DFT results

2×1 reconstruction of the clean Si(001) surface, reaction SiH4(g) → SiH3* + H* (dissociative adsorption) at the two atoms of one dimer (bare Ge and bare Ge), in-plane supercell area 2.36 nm²
functional: HSE06-D3(BJ)//r2SCAN+rVV10
remark: r2SCAN+rVV10 missed its lab check on barriers
activation energy with respect to the adsorbed reactant: 0.67 eV
TS energy vs. separated reactants: 0.14 eV
reverse activation barrier Ea(rev): 1.85 eV
energetic span of the reaction path (largest rise from any state to a later one): 0.67 eV

β-Si3N4(10-10), surface coverage 4.5 NH2 nm⁻² and 4.5 NH nm⁻², reaction N-H* + Hf(NMe2)4 → N-Hf(NMe2)3* + HNMe2 (first ligand exchange), in-plane supercell area 1.32 nm²
functional: r2SCAN+rVV10
remark: this method missed its lab check on barriers
activation energy with respect to the adsorbed reactant: 0.32 eV
TS energy vs. separated reactants: -0.78 eV
ΔE‡_rev (adsorbed products): 0.76 eV
effective energy barrier including the desorption step (largest climb from any state to any later state): 0.77 eV